First-principles data

DFT-HSE06 run on tetragonal intermetallic NaIn₃ in I4/mmm, no. 139 finished: average DOS within approximately ±0.2 eV of the Fermi level = 0.419 states/eV per atom, average Fermi velocity = 10.40 10⁵ m/s
OFR2 run on tetragonal titanium molybdenum silicide Ti₅MoSi₂ in P4̄m2, no. 115 finished: average DOS within approximately ±0.2 eV of the Fermi level = 1.382 states/eV per atom
vdW-DF-C09 run on tetragonal intermetallic Zr₂Ti₂PbGa in I4mm, no. 107 finished: average DOS within approximately ±0.2 eV of the Fermi level = 1.151 states/eV per atom, near-E_F spin polarization = -4.27 %, highest spin magnetic moment among all atomic sites = 0.516 μ_B
AM05 run on eta-AuSn₄ in Ccce, no. 68 finished: average DOS within approximately ±0.2 eV of the Fermi level = 0.450 states/eV per atom